Calculations on the (010) CuV4O11 surface [Cm, monoclinic] (CuV4O11-terminated, with CuV4O11 beneath) with r²SCAN yield a Cu surface-atom displacement along the outward normal, referenced to the slab center of -0.34 Å.

Calculations on the (100) surface of K3ZnH5 [I4/mcm] (ending in K over 2 H) with r²SCAN yield a K surface-atom displacement along the outward normal, referenced to the slab center of -0.09 Å.

Calculations on the (10-12) CaZrTeO6 surface [P-31c, trigonal] (O-terminated, with O, O and O beneath) with r²SCAN yield an O surface-atom displacement along the outward normal, referenced to the slab center of -0.05 Å.

With r²SCAN, we obtain for the (110) Ni2TiIn surface [Fm-3m, cubic] (Ni2TiIn-terminated, with Ni2TiIn beneath) a Ni surface-atom displacement along the outward normal, referenced to the slab center of -0.18 Å, a Ti surface-atom displacement along the outward normal, referenced to the slab center of -0.08 Å and an In surface-atom displacement along the outward normal, referenced to the slab center of 0.24 Å.

Calculations on the (001) CuZn2AlS4 surface [I-42m, tetragonal] (terminated by a half-occupied layer of Zn, with 2 S beneath) with r²SCAN yield a Zn surface-atom displacement along the outward normal, referenced to the slab center of -1.14 Å.

With r²SCAN, we obtain for the (010) surface of CaPtGa2 [Cmcm] (ending in Ca over 2 Ga) a Ca surface-atom displacement along the outward normal, referenced to the slab center of -0.13 Å.

With r²SCAN, we obtain for the (100) CoNiSi surface [Pnma, orthorhombic] (Co-terminated, with Ni beneath) a Co surface-atom displacement along the outward normal, referenced to the slab center of -0.22 Å.

With r²SCAN, we obtain for the (001) Mo5B2P surface [I4/mcm, tetragonal] (terminated by a half-occupied layer of P, with 2 Mo beneath) a P surface-atom displacement along the outward normal, referenced to the slab center of -0.10 Å.

Calculations on the (101) surface of La2Rh3Sn5 [Ibam] (ending in Rh over Sn) with r²SCAN yield a Rh surface-atom displacement along the outward normal, referenced to the slab center of -0.70 Å.

With r²SCAN+rVV10, we obtain for the (001) Ba2BS6 surface [P2_1/c, monoclinic] (Ba-terminated, with S and S beneath) a Ba surface-atom displacement along the outward normal, referenced to the slab center of -0.44 Å.

With r²SCAN, we obtain for a (001) slab of Li3TaO4 (trilithium tantalate) [P2/c, monoclinic] (Li3TaO4-terminated, with Li3TaO4 beneath) a Ta surface-atom displacement along the outward normal, referenced to the slab center of -0.01 Å.

Calculations on the (101) C12H10O2PbS2 surface [P2_1/c, monoclinic] (H-terminated, with a half-occupied layer of H4C2O2, 2 C and H beneath) with r²SCAN+rVV10 yield a H surface-atom displacement along the outward normal, referenced to the slab center of 0.32 Å.

Calculations on the (110) InNbF6 surface [Fm-3m, cubic] (terminated by 2 F, with InNbF2 beneath) with r²SCAN yield a F surface-atom displacement along the outward normal, referenced to the slab center of -0.21 Å.

Calculations on the (110) surface of Y2HfO5 [Cmcm] (ending in 2 O over O) with r²SCAN yield an O surface-atom displacement along the outward normal, referenced to the slab center of -0.02 Å.

Calculations on a (10-12) slab of Cu3PO4 (cuprous phosphate) [P-3m1, trigonal] (terminated by 2 Cu (out of Cu2O2), with O, 2 O (out of Cu2O2) and Cu beneath) with r²SCAN yield a Cu surface-atom displacement along the outward normal, referenced to the slab center of -0.53 Å.

With r²SCAN, we obtain for a (110) slab of MoN (molybdenum mononitride) [Pm-3m, cubic] (terminated by a half-occupied layer of Mo2N2, with MoN beneath) a Mo surface-atom displacement along the outward normal, referenced to the slab center of -0.27 Å and a N surface-atom displacement along the outward normal, referenced to the slab center of 0.11 Å.